{"compound": "orthorhombic Hf₂MoZn₂", "space_group": "No. 65", "method": "r²SCAN", "Bader partial charge averaged over Hf sites [e]": 1.26, "Bader partial charge averaged over Mo sites [e]": -1.01, "Bader partial charge averaged over Zn sites [e]": -0.75}
{"compound": "SrCaAu", "space_group": "Pnma", "method": "r²SCAN", "Bader partial charge averaged over Sr sites [e]": 1.24, "Bader partial charge averaged over Ca sites [e]": 1.22, "Bader partial charge averaged over Au sites [e]": -2.46}
{"compound": "rhombohedral Sc₈SiTe₄Se₃", "space_group": "No. 166", "method": "r²SCAN", "Bader partial charge averaged over Sc sites [e]": 1.56, "Bader partial charge averaged over Si sites [e]": -2.22, "Bader partial charge averaged over Te sites [e]": -1.36, "Bader partial charge averaged over Se sites [e]": -1.61}
{"compound": "cubic Sr₃Pd₂₀P₆", "space_group": "No. 225", "method": "r²SCAN", "Bader partial charge averaged over Sr sites [e]": 1.37, "Bader partial charge averaged over Pd sites [e]": -0.18, "Bader partial charge averaged over P sites [e]": -0.10}
{"compound": "orthorhombic RbPb₂F₅", "space_group": "No. 71", "method": "r²SCAN", "Bader partial charge averaged over Rb sites [e]": 0.91, "Bader partial charge averaged over Pb sites [e]": 1.57, "Bader partial charge averaged over F sites [e]": -0.81}
{"compound": "monoclinic SrZn₂Cl₆", "space_group": "No. 15", "method": "r2SCAN+rVV10", "Bader partial charge averaged over Sr sites [e]": 1.65, "Bader partial charge averaged over Zn sites [e]": 1.18, "Bader partial charge averaged over Cl sites [e]": -0.67}
{"compound": "rhombohedral BaEuPBr", "space_group": "No. 160", "method": "r2SCAN+rVV10", "Bader partial charge averaged over Ba sites [e]": 1.33, "Bader partial charge averaged over Eu sites [e]": 1.42, "Bader partial charge averaged over P sites [e]": -1.89, "Bader partial charge averaged over Br sites [e]": -0.86}
{"compound": "tetragonal Ba₂Ag₂In", "space_group": "No. 127", "method": "r²SCAN", "Bader partial charge averaged over Ba sites [e]": 1.18, "Bader partial charge averaged over Ag sites [e]": -0.82, "Bader partial charge averaged over In sites [e]": -0.71}
{"compound": "rhombohedral La₂Ni₁₅Au₂", "space_group": "No. 166", "method": "r²SCAN", "Bader partial charge averaged over La sites [e]": 1.51, "Bader partial charge averaged over Ni sites [e]": -0.14, "Bader partial charge averaged over Au sites [e]": -0.50}
{"compound": "triclinic C₂₆H₃₂N₄NiO₄P₂S₄", "space_group": "No. 2", "method": "r2SCAN+rVV10", "Bader partial charge averaged over S sites [e]": -0.94}
{"compound": "Mg2Ga2Se2S3", "space_group": "P-3m1", "method": "r2SCAN+rVV10", "Bader partial charge averaged over Mg sites [e]": 1.71, "Bader partial charge averaged over Ga sites [e]": 1.15, "Bader partial charge averaged over Se sites [e]": -0.74, "Bader partial charge averaged over S sites [e]": -1.42}
{"compound": "HfZr2Ni4Bi4", "space_group": "I-42m", "method": "r²SCAN", "Bader partial charge averaged over Hf sites [e]": 1.57, "Bader partial charge averaged over Zr sites [e]": 1.51, "Bader partial charge averaged over Ni sites [e]": -0.75, "Bader partial charge averaged over Bi sites [e]": -0.40}
{"compound": "orthorhombic BiCr₂TiO₈", "space_group": "No. 65", "method": "r2SCAN+U", "Bader partial charge averaged over Bi sites [e]": 2.65, "Bader partial charge averaged over Cr sites [e]": 2.02, "Bader partial charge averaged over Ti sites [e]": 2.42, "Bader partial charge averaged over O sites [e]": -1.14}
{"compound": "tetragonal La₂CuAl₇", "space_group": "No. 115", "method": "r²SCAN", "Bader partial charge averaged over La sites [e]": 1.35, "Bader partial charge averaged over Cu sites [e]": -1.11, "Bader partial charge averaged over Al sites [e]": -0.23}
{"compound": "VTeS", "space_group": "C2/m", "method": "r2SCAN+rVV10", "Bader partial charge averaged over V sites [e]": 1.34, "Bader partial charge averaged over Te sites [e]": -0.42, "Bader partial charge averaged over S sites [e]": -0.93}
{"compound": "NpI2Br2", "space_group": "P2/m", "method": "r2SCAN+rVV10", "Bader partial charge averaged over Np sites [e]": 2.01, "Bader partial charge averaged over I sites [e]": -0.42, "Bader partial charge averaged over Br sites [e]": -0.58}
{"compound": "trigonal Ag₂FeCrO₄", "space_group": "No. 164", "method": "r2SCAN+U", "Bader partial charge averaged over Ag sites [e]": 0.52, "Bader partial charge averaged over Fe sites [e]": 1.92, "Bader partial charge averaged over Cr sites [e]": 1.86, "Bader partial charge averaged over O sites [e]": -1.21}
{"compound": "monoclinic HfGa₄Al", "space_group": "No. 11", "method": "r²SCAN", "Bader partial charge averaged over Hf sites [e]": 1.16, "Bader partial charge averaged over Ga sites [e]": -0.41, "Bader partial charge averaged over Al sites [e]": 0.48}
{"compound": "La2IrPd3Ge4", "space_group": "P-4m2", "method": "r²SCAN", "Bader partial charge averaged over La sites [e]": 1.62, "Bader partial charge averaged over Ir sites [e]": -0.99, "Bader partial charge averaged over Pd sites [e]": -0.75, "Bader partial charge averaged over Ge sites [e]": 0.00}
{"compound": "orthorhombic BaRh₅As₂", "space_group": "No. 71", "method": "r²SCAN", "Bader partial charge averaged over Ba sites [e]": 1.25, "Bader partial charge averaged over Rh sites [e]": -0.26, "Bader partial charge averaged over As sites [e]": 0.01}
{"compound": "Ca3SeS2", "space_group": "Immm", "method": "r²SCAN", "Bader partial charge averaged over Ca sites [e]": 1.52, "Bader partial charge averaged over Se sites [e]": -1.49, "Bader partial charge averaged over S sites [e]": -1.53}
{"compound": "tetragonal Y₂HfPt₄Ga₃", "space_group": "No. 115", "method": "r²SCAN", "Bader partial charge averaged over Y sites [e]": 1.82, "Bader partial charge averaged over Hf sites [e]": 1.65, "Bader partial charge averaged over Pt sites [e]": -1.49, "Bader partial charge averaged over Ga sites [e]": 0.22}
{"compound": "orthorhombic V₁₂Rh₃Ir", "space_group": "No. 47", "method": "r²SCAN", "Bader partial charge averaged over V sites [e]": 0.71, "Bader partial charge averaged over Rh sites [e]": -2.02, "Bader partial charge averaged over Ir sites [e]": -2.44}
{"compound": "tetragonal Sc₃FeRu₂", "space_group": "No. 123", "method": "r²SCAN", "Bader partial charge averaged over Sc sites [e]": 1.46, "Bader partial charge averaged over Fe sites [e]": -1.03, "Bader partial charge averaged over Ru sites [e]": -1.67}
{"compound": "orthorhombic CaYPd₂Al₄", "space_group": "No. 38", "method": "r²SCAN", "Bader partial charge averaged over Ca sites [e]": 1.35, "Bader partial charge averaged over Y sites [e]": 1.65, "Bader partial charge averaged over Pd sites [e]": -3.12, "Bader partial charge averaged over Al sites [e]": 0.81}
{"compound": "Ti6MnBi2", "space_group": "P-62m", "method": "r²SCAN", "Bader partial charge averaged over Ti sites [e]": 0.94, "Bader partial charge averaged over Mn sites [e]": -2.31, "Bader partial charge averaged over Bi sites [e]": -1.65}
{"compound": "triclinic C₁₀H₈Cl₃N₃OS", "space_group": "No. 2", "method": "r2SCAN+rVV10", "Bader partial charge averaged over C sites [e]": 0.38, "Bader partial charge averaged over H sites [e]": 0.04, "Bader partial charge averaged over O sites [e]": -1.12, "Bader partial charge averaged over N sites [e]": -1.34, "Bader partial charge averaged over S sites [e]": 1.55, "Bader partial charge averaged over Cl sites [e]": -0.19}
{"compound": "RbPbIO6", "space_group": "P6322", "method": "r²SCAN", "Bader partial charge averaged over Rb sites [e]": 0.92, "Bader partial charge averaged over Pb sites [e]": 2.17, "Bader partial charge averaged over I sites [e]": 3.56, "Bader partial charge averaged over O sites [e]": -1.11}
{"compound": "monoclinic Sr₈Ag₂P", "space_group": "No. 12", "method": "r2SCAN+rVV10", "Bader partial charge averaged over Sr sites [e]": 0.75, "Bader partial charge averaged over Ag sites [e]": -1.73, "Bader partial charge averaged over P sites [e]": -2.16}
{"compound": "tetragonal Ni₂AuGa₂", "space_group": "No. 127", "method": "r²SCAN", "Bader partial charge averaged over Ni sites [e]": -0.17, "Bader partial charge averaged over Au sites [e]": -0.41, "Bader partial charge averaged over Ga sites [e]": 0.38}
{"compound": "hexagonal Ta₄Cr₃", "space_group": "No. 191", "method": "r²SCAN", "Bader partial charge averaged over Ta sites [e]": 0.26, "Bader partial charge averaged over Cr sites [e]": -0.35}
{"compound": "monoclinic Y₂Rh₂Zn₃", "space_group": "No. 12", "method": "r²SCAN", "Bader partial charge averaged over Y sites [e]": 1.64, "Bader partial charge averaged over Rh sites [e]": -1.36, "Bader partial charge averaged over Zn sites [e]": -0.19}